Computed values

RPBE run on intermetallic Tm4Ni3Ga (Pmm2, #25), (001) facet finished: RPBE E_ads(NH3, molecular) = -0.59 eV
hybrid DFT (HSE06) run on Ba6ThO8 (barium thorium oxide) (Fm-3m, #225) finished: formation energy = -2.84 eV/atom
DFT (r2SCAN) run on Sc4GeTe4 (C2/m, #12), neutral missing Te atom (v_Te) finished: total magnetic moment change ΔM upon vacancy formation = 0.00 μ_B
DFT (r2SCAN) run on Ca2W2N5 (calcium tungsten nitride) (C2/m, #12) finished: net magnetization = 0.00 μB/atom
r2SCAN+rVV10 run on CdInBr3 (cadmium indium bromide) (Pnma, #62) finished: ρ = 5.27 g/cm3, decomposition energy ΔEd (compound minus competing phases) = -1 meV/atom, E_coh = 2.61 eV/atom
DD-r2SCANH with spin-orbit coupling run on orthorhombic As2O5 finished: Eg^dir − Eg (DD-r2SCANH) = 0.00 eV
DFT (r2SCAN) run on Pt5PbSi (platinum lead silicide) (P4/mmm, #123), (001) facet finished: H adsorption energy (r2SCAN) = -0.67 eV, O adsorption energy (r2SCAN) = 1.44 eV, hydrogen adsorption energy minus oxygen adsorption energy with the r2SCAN meta-GGA functional = -2.12 eV
DFT (r2SCAN) run on SrSiF6 (R-3, #148) finished: optical dielectric constant calculated with r2SCAN = 1.94
DFT (r2SCAN) run on NdCoAsH (P4/nmm, #129) finished: formation energy = -0.83 eV/atom
hybrid DFT (HSE06) run on Ca16Bi31ScO64 (Cm) finished: calculated Eg (with SOC) = 2.82 eV
DFT (r2SCAN) run on LaY7V8O32 (lanthanum yttrium vanadium oxide) (I-4, #82), (112) facet finished: surface energy per unit area = 1.07 J m-2
r2SCAN+rVV10 run on Sc6Ru7Al16 (Fm-3m), (310) surface finished: surface energy per unit area = 2.14 J m-2